Computed values

HSE06-D3(BJ)//r²SCAN+rVV10 predicts that the etch step (*N)2(*NH)Si(CH3) + HF(g) + H2O(g) → (*N)2(*NH)SiF + CH4(g) + H2O(g) (HF replacing CH3, with H2O as the proton's relay) on β-Si$_3$N$_4$(0001) with NH$_2$ and NH coverages of 6.0 and 6.0 nm⁻² (1.50 nm² cell) (remark: r2SCAN+rVV10 missed its lab check on barriers) has a reaction barrier measured from the adsorbed initial state of 2.14 eV, a transition state energy E$_{TS}$ referenced to the free reactants of 0.90 eV and a reverse barrier from an intermediate of 3.11 eV.
rev-vdW-DF2//r²SCAN+rVV10 gives the etch step (*O)3Si(CH3) + HF(g) + H2O(g) → (*O)2SiF(CH3) + *OH + H2O(g) (HF breaking the Si-O back bond, with H2O as the proton's relay) on amorphous SiO$_2$ functionalized with Si-CH$_3$ at 4.1 groups per nm² (at the Si that starts bonded to O at 1.61, O at 1.64, O at 1.66 and C at 1.84 Å, whose 1.66 Å bond breaks, 1.45 nm² cell) (remark: r2SCAN+rVV10 missed its lab check on barriers; may include the release of crowding strain; one patch of a glass that a learned potential made; one site of one small amorphous model) a reaction barrier measured from the adsorbed initial state of 0.96 eV, a transition state energy E$_{TS}$ referenced to the free reactants of -0.12 eV and a backward barrier from the surface-bound products of 2.12 eV.
r²SCAN+rVV10 gives the etch step (*Si)2(*SiH)SiH + Br2(g) → (*Si)2(*SiH)SiBr + HBr(g) (Br2 replacing H) on Si(100)-(2×1), with one H on each dimer atom (1.18 nm² cell) (remark: this method missed its lab check on barriers; a lower path may exist; a spin crossing wasn't calculated; a structure isn't fully relaxed; its electronic state is in doubt; other bonds change too; the saddle covers only part of the step) an activation barrier from an intermediate of 1.56 eV, an apparent activation barrier relative to the separated reactants of 0.50 eV and a backward barrier from the adsorbed product state of 2.67 eV.
rev-vdW-DF2//r²SCAN+rVV10 predicts that the reaction H* + H* → H2(g) (recombinative desorption) at two neighbouring rebonded atoms at a step's foot (Si-H and Ge-H) on stepped Si(001)-2x1:H surface, SB steps, rebonded edge structure (4.73 nm² cell) (remark: r2SCAN+rVV10 missed its lab check on barriers) has a ΔE‡ of 1.69 eV, a backward barrier from the adsorbed products of -0.10 eV and an overall reaction barrier, maximum energy rise from any state to a subsequent state, including product desorption of 1.87 eV.
HSE06-D3(BJ)//r²SCAN+rVV10 with a ωB97M-V cluster correction gives the etch step (*Ge)GeF3 + H2O(g) → *GeH + GeF3(OH)(g) (H2O breaking the last Ge-Ge back bond; once the site has reacted with 2 HF) on H-Ge(100) surface (2×1, 1 H on each dimer atom) (1.28 nm² cell) (remark: r2SCAN+rVV10 missed its lab check on barriers) a reaction barrier measured from the adsorbed initial state of 2.47 eV and a transition state energy E$_{TS}$ referenced to the free reactants of 2.16 eV.
ωB97M-V//r²SCAN+rVV10 predicts that the ligand transfer F* + SiCl3(CH3) → Cl* + SiFCl2(CH3), which hands Cl to a top Hf atom (originally bonded to 5 F and 3 O) on m-HfO$_2$($\bar{1}$11) fluorinated to 18.3 F per nm² (1.31 nm² cell) (remark: r2SCAN+rVV10 missed its lab check on barriers; the starting site has a lower form; the surface is metastable, as it has a lower form) has a reaction barrier with respect to the adsorbed reactant of 1.03 eV, an apparent activation barrier relative to the separated reactants of 0.48 eV and a backward barrier from the adsorbed product state of 0.86 eV.